DFT results

Compound, Space group, System, Method, Remark, Result
molybdenum, "Im-3m, cubic", "oxygen atoms inserted at random interstitial positions, concentration of 6.0 per 100 host sites, no thermal vibrations, isotropic average", r2SCAN + Kubo-Greenwood on PBEsol geometries, not checked against measurements; not fully relaxed, residual resistivity ρ_0 44.6 μΩ·cm; specific residual resistivity of the defects ρ_0/c 7.4 μΩ cm per % of sites
a-Al2O3 with a surface OH coverage of 7.2 per nm², -, "reaction aniline → NHPh* + H* (by N-H scission), lateral cell area 1.11 nm², under 10 Pa of gas", transition-state theory on rev-vdW-DF2//r2SCAN+rVV10, this method missed its lab check on sticking probabilities; one patch of a glass that a learned potential made; other bonds change too; the slab has a lower form; with estimated vibrations, "common logarithm of the forward reaction rate coefficient (per second, from the adsorbed state) at 250 °C 1.4"
ruthenium monosilicide, "Pm-3m, cubic", "native Ru interstitial, near-⟨110⟩ Ru-Ru split interstitial on the Ru site", PBEsol + dilute-defect thermodynamics, not checked against measurements, "Arrhenius formation energy at 300 °C at exact stoichiometry 8.11 eV; apparent defect formation energy at 300 °C, 0.2 at.% excess Ru 7.27 eV; apparent defect formation energy at 300 °C, 0.2 at.% excess Si 8.96 eV"
clean NiAl(110), -, "N atom (bonded to 2 C and Hf, and to Al of the surface; one of 2 alike) of intact adsorbed Hf(NMe2)4, coverage 1.08 × 10¹⁴ cm⁻²", RPBE ΔSCF on r2SCAN+rVV10 geometries, not checked against measurements, N 1s core-level shift relative to N bonded to 2 C and Hf in gas-phase Hf(NMe2)4 (adsorbate-free surface's work function added) -0.09 eV
freestanding (111)-oriented monoclinic HfO2 (P21/c) thin film with a thickness of 5 cation layers, -, with 5 adsorbed H2O per face in a 49 Å² surface unit cell, one-shot HSE06 on r2SCAN+rVV10 orbitals and geometries, not checked against measurements; some molecules are loosely bound and turn easily; sensitive to the arrangement of H; the k-mesh can miss a band edge, "mean electron affinity χ of the two faces, referenced to the bulk conduction band minimum 0.34 eV"
free pair of neutral strontium and palladium atoms, -, "lowest-energy state found, with respect to the isolated atoms", scalar-relativistic LDA, not checked against measurements, energy relative to the separated atoms at R = 0.3 Å 10425.1 eV; energy relative to the separated atoms at R = 0.35 Å 7078.9 eV; energy relative to the separated atoms at R = 0.4 Å 5021.4 eV; energy relative to the separated atoms at R = 0.45 Å 3526.7 eV; energy relative to the separated atoms at R = 0.5 Å 2540.1 eV; energy relative to the separated atoms at R = 0.6 Å 1431.3 eV
4H-silicon carbide, -, "Ca substituting for Si, 4H, Si(k) site, charge state +1, 3 unpaired electrons", hybrid DFT (HSE06), "its small supercell probably lowers the symmetry; from a small supercell, whose images affect the defect strongly", radial distance R of the 3 nearest C atoms from Ca 2.23 Å; force constant k of the Ca–C stretch (3 nearest C atoms) 7.9 eV/Å²; interatomic distance r(Ca–C) to the 4th closest C atom 2.30 Å; k_stretch(Ca–C) for the 4th nearest C 6.1 eV/Å²
CO* → C* + O* on CO-precovered Ru(0001) (9.8 CO/nm²), -, lateral cell area: 1.02 nm², optB88-vdW//rev-vdW-DF2, not checked against measurements, "energy change of the surface reaction, each species adsorbed on its own 0.52 eV"
a-SiO2 surface with OH coverage of 4.1 nm⁻², -, "etch step (*O)SiF3 + HBr(g) → *OH + SiBrF3(g) (HBr breaking the last Si-O back bond; once the site has reacted with 2 HF), scission of the 1.60 Å bond at the Si with starting bonds Si-F 1.56, 1.57, 1.57 Å and Si-O 1.60 Å, in-plane cell area 1.45 nm²", transition-state theory on HSE06-D3(BJ)//r2SCAN+rVV10, "r2SCAN+rVV10 missed its lab check on barriers; a lower path may exist; one patch of a glass that a learned potential made; one site of one small amorphous model; the surface is metastable, as it has a lower form", "log₁₀[r(1 Torr, 25 °C)/s⁻¹] for reaction from the gas phase (r per free site) -13.7; log₁₀[r(1 Torr, 250 °C)/s⁻¹] for reaction from the gas phase (r per free site) -7.0; log₁₀[r(1 Torr, 600 °C)/s⁻¹] for reaction from the gas phase (r per free site) -3.4; base-10 logarithm of the first-order rate constant in s⁻¹ for reaction of the adsorbed reactant at 25 °C -10.0; base-10 logarithm of the first-order rate constant in s⁻¹ for reaction of the adsorbed reactant at 250 °C -0.7; base-10 logarithm of the first-order rate constant in s⁻¹ for reaction of the adsorbed reactant at 600 °C 4.2"
β-Si3N4(0001) termination carrying 6.0 NH2 + 6.0 NH per nm², -, "surface N atom (bonded to H and Si, and to Hf of the adsorbate; donating an H bond to N; 0.1 Å above the adsorbate-free surface's top heavy atom) beside the adsorbed product of the step N-H* + HfCp(NMe2)3 → N-Hf(C5H5)(NMe2)2* + HNMe2, coverage 0.67 × 10¹⁴ cm⁻²", r2SCAN on r2SCAN+rVV10 geometries, the product may have lower forms, Bader charge on N in the ground state -1.80 e; Bader charge of N with the core hole (hole charge included) -1.48 e
amorphous oxide with a metal composition of In:Ga:Zn = 2:1:1, -, "O atom (neighbours Zn at 1.92 Å (which has 4 O), Zn at 1.95 Å (4 O), In at 2.15 Å (6 O), Ga at 2.19 Å (5 O); 3.09 Å from the defect) at an O vacancy holding one H (charge +1; as H on metal; the missing O was bonded to 1 Ga and 2 Zn; nearest metals Ga at 1.9 Å, Zn at 2.0 Å, Zn at 2.8 Å, Zn at 3.0 Å and Zn at 3.3 Å)", DFT (r2SCAN), "not checked against measurements; a learned potential made the glass; without the cell's charged background, about 0.2 eV higher per unit of positive charge; with the core hole its sign may differ", "O 1s binding energy shift without final-state effects, relative to the O average in the defect-free film -0.27 eV; O 1s binding energy shift without final-state effects, relative to the same atom in the absence of the defect 0.53 eV"
alpha-Ti, P63/mmc, "In migration by the vacancy mechanism, path: the lowest for long-range travel within one plane, on Ti's site, paired with a vacancy of Ti", DFT (PBEsol), a rival form or path lies close; this method missed its lab check, "minimum eigenvalue of ΔP_ij = P_ij(saddle) − ⟨P_ij(ground state)⟩, averaged over orientations, P being the elastic dipole tensor (positive for expansion) -6.1 eV; middle eigenvalue of ΔP = P_saddle − ⟨P_ground state⟩, with ⟨ ⟩ the average over orientations (positive for lattice expansion) -1.4 eV; maximum eigenvalue of the elastic dipole difference P_saddle − ⟨P_gs⟩, with ⟨ ⟩ the average over orientations (positive = expansive) 3.0 eV"